Calculated properties

Compound; Space group; System; Method; Remark; Result
the reaction Cl2* → 2 Cl* on Si-terminated C49-TiSi2(021) (axes a < c < b); -; -; harmonic transition-state theory on optB88-vdW//rev-vdW-DF2; "the same calculation in rev-vdW-DF2 missed its lab check on barriers; no saddle, as the path falls straight to the products; a reactant or product has no intact minimum"; log10(k_rev/s⁻¹) at 300 °C, per site at unit coverages -24.5
gaseous MoBr2; -; name: molybdenum dibromide; binary-encounter-Bethe (BEB) theory on G0W0 levels//ωB97X-D3(BJ); not checked against measurements; "total ionisation cross section σ_ion for 70 eV electrons 14.5 Å²; total ionisation cross section σ_ion for 100 eV electrons 13.6 Å²; total ionisation cross section σ_ion for 200 eV electrons 10.3 Å²; total ionisation cross section σ_ion for 500 eV electrons 5.84 Å²; total ionisation cross section σ_ion for 1000 eV electrons 3.49 Å²"
amorphous SiO2 with 4.1 OH groups/nm²; -; "C atom (in a molecule with no bond to the surface; bonded to 3 H and N; one of 10 alike) of intact adsorbed Ta(NMe2)5, areal coverage of 0.69 per square nanometer"; PBEsol ΔSCF on r²SCAN+rVV10 geometries; "not checked against measurements; one small patch, and a learned potential made the glass; the surface is metastable, as it has a lower form; at best metastable, as a reacted form is lower"; C 1s binding energy shift with respect to C bonded to 3 H and N in gaseous pentakis(dimethylamido)tantalum -0.16 eV
indium zinc oxide (amorphous, 1 In per 2 Zn); -; Zn atom (bonded to 5 O at 2.02 to 2.19 Å), quenched sample no. 6, free of defects; r²SCAN; "such values missed their lab check; a learned potential made the glass"; "⁶⁷Zn NMR quadrupolar coupling parameter C_Q 20.5 MHz; asymmetry parameter η of the electric field gradient tensor 0.31"
a free-standing (-101) film of 8 cation layers cut from monoclinic (P21/c) HfO2; -; with 3 H2O taken up on each face per 35 Å² cell; r²SCAN+rVV10; not checked against measurements; "mean cation q_Bader (cation layer 1 from the surface, two-face average) 2.67 e; mean cation q_Bader (cation layer 2 from the surface, two-face average) 2.65 e; mean cation q_Bader (cation layer 3 from the surface, two-face average) 2.65 e; mean cation q_Bader (cation layer 4 from the surface, two-face average) 2.65 e"
amorphous Ta39Al14N47 with one Ta atom replaced by La; -; average over sites; PBEsol on r²SCAN geometries; "not checked against measurements; a learned potential made the glass"; E_sub (vs. bulk La and bulk Ta) 0.89 eV
the aqueous cleavage of the Si-C bond of SiF3-CH2SiH3 (a cluster model of SiC or SiCO) by water (helped by ethylenediamine); -; 3 further explicit waters, etchant at 1 mol/L, associative path; ωB97M-V/SMD//B3LYP-D4; "this method missed its lab check; the change with temperature is unreliable"; "ΔG‡(80 °C, largest rise from reactants or any earlier minimum) 135.4 kJ/mol; lg(k/s⁻¹) per bond from Eyring theory at 80 °C and c(etchant) = 1 mol/L -7.2"
rocksalt MgO; -; Hg_Mg center, spin state with total moment 1 μB for defect charge +1 and 0 μB for defect charge 0; HISS + one-dimensional multiphonon theory with HSE06 coupling; "from an extrapolated curve; other routes probably dominate; such values missed their lab check badly, and real capture can be far faster"; σp (direct multiphonon, 300 K, q = 0) 2.1e-18 cm²
amorphous In-Ga oxide (In:Ga = 1:5); -; O atom (bonded to 1 In and 2 Ga at 1.82 to 2.52 Å), defect-free, quenched sample 5; r²SCAN; "such values missed their lab check; a learned potential made the glass; the sign means little, as η is near 1"; "oxygen-17 quadrupolar coupling C_Q 5.60 MHz; asymmetry parameter η of the electric field gradient tensor 0.90"
zincblende AlSb; -; Au_i center, chemical potentials referenced to the elemental phases; HSE; "a lower state may be missing; not checked against measurements"; "formation energy ΔEf with the Fermi level at the center of the bandgap 1.50 eV; thermodynamically stable charge state at EF = E_VBM + Eg/2 1 e; formation energy (charge +1, Fermi level at VBM) 0.62 eV; formation energy (charge -1, Fermi level at VBM) 2.63 eV"
I adatom on CO-precovered (9.7 per nm²), Si-terminated tetragonal MoSi2(112); -; cell cross-section 1.24 nm^2; rev-vdW-DF2; "the surface itself rearranges; the layer rearranges into a higher form than its reference, and a lower one may exist; an adsorbed state may be short-lived; the layer has a lower arrangement that the search missed; may include a further rebuilding of the surface"; closest I(ads)–Si(surf) contact 2.45 Å
GaInO4Zn; R3m; Co_Zn center, modeled as ordered, 1 x 10^20 defects per cm^3 of charge +1 and 4 unpaired spins, ignoring phonon scattering by free carriers, within the RTA at 300 K; r²SCAN + T-matrix and Boltzmann transport; "this method missed its lab check on dopants that give free carriers; the defect's scattering is probably a little low; leaves out scattering by the defect's spin or reorientation; the change in the bonds probably reaches beyond the atoms calculated; the real, disordered material conducts heat much less well"; "phonon frequency at 50% cumulative lattice thermal conductivity 1.7 THz; phonon MFP Λ at κ_cum/κL = 50% 190 nm"